First-principles data

Calculations on thermal-mode ALD Ir on Ir(111) (precursor: IrCl₃, co-reactant: HCHO) (doses: 10 Pa for 2 s then 100 Pa for 10 s, with 5 s purges) with a mean-field microkinetic model on RPBE//rev-vdW-DF2 (worse than guessing on published processes) (remark: this model missed its lab check; unlimited, CVD-like growth from an endless supply of gas) yield a net Ir loading per cycle at T = 200 °C of 0.39 atoms/nm², a net Ir loading per cycle at T = 300 °C of 20 atoms/nm² and a net Ir loading per cycle at T = 400 °C of 960 atoms/nm². Calculations on thermal ALD of IrSi on Si-terminated IrSi(011) (axes b < a < c) from Ir(CH2CHCH2)(CO)3, then SiCl4, then H2 (doses: 10 Pa for 2 s then 100 Pa for 10 s then 100 Pa for 10 s, with 5 s purges) with a mean-field microkinetic model on RPBE//rev-vdW-DF2 (worse than guessing on published processes) (remark: this model missed its lab check; growth from the precursor alone may be false; the model has no sink for the precursor's carbon, so any that stays limits growth; unlimited, CVD-like growth from an endless supply of gas, off the film's composition, with solid C favoured) yield a net Ir loading per cycle at T = 300 °C of 11 atoms/nm², a net Si loading per cycle at T = 300 °C of 0.00 atoms/nm², a net Ir loading per cycle at T = 400 °C of 350 atoms/nm² and a net Si loading per cycle at T = 400 °C of 0.00 atoms/nm².